Calculated properties

Formula & Space group & Case & Functional & Remark & Result \\
\hline
Ru & P6$_{3}$/mmc & randomly placed Ga atoms on Ru sites, c = 3.1/100 per lattice site & LDA on PBEsol geometries & - & density of states at the Fermi level 0.81 states/(eV atom) \\
rutile GeO$_{2}$ & - & iron-on-germanium substitution (Fe$_{Ge}$), charge +1, spin 3/2, about D2h symmetry, nucleus: O with 3 Ge at 1.87 to 1.94 Å, 4.3 Å from the atom with the most spin, mean of 2 alike & DD-PBE0 on HSE06 geometries & - & isotropic ¹⁷O hyperfine coupling a -0.11 MHz; axial ¹⁷O hyperfine coupling b (A∥ = a + 2b) 0.78 MHz; quadrupole coupling eQVzz/h of ¹⁷O 8.41 MHz; net spin on the atom (in its Voronoi cell) -0.014 electrons \\
a C dangling bond (backed by three Si, a C adatom over a second-layer C) near the interface of SiO2 on the polar faces of 4H-SiC & - & 0.5 Å into the amorphous SiO2 from interface 1, the Si face, (0001), of 4H-SiC against SiO2, total charge 0, reaction: C• + HF → C-F + H & RPBE & one path at one site in one model; a route with other bond changes is lower; the released atom ends up bonded, not free; an end point may not be fully relaxed; more than one step, with one saddle converged; not checked against measurements & energy of the transition state relative to the neutral dangling bond alone and HF in the gas 1.77 eV \\
bare Ge(100) in the p(2×2) buckled-dimer reconstruction & - & Mg atom (in C5H5Mg; bonded to 5 C, and to 2 Ge of the surface) of the adsorbed product of the step MgCp2 → Mg(C5H5)* + C5H5*, adsorbed at a surface density of 0.78 × 10¹⁴ per cm² & HSE06 ΔSCF on r²SCAN+rVV10 geometries & its lab check passed, but had no case like this; its calibration, in a metal, may not carry over; the product may have lower forms & core-level Mg 2p3/2 binding energy (from the vacuum level of the adsorbate-free surface, calibrated to one measured line) 55.04 eV \\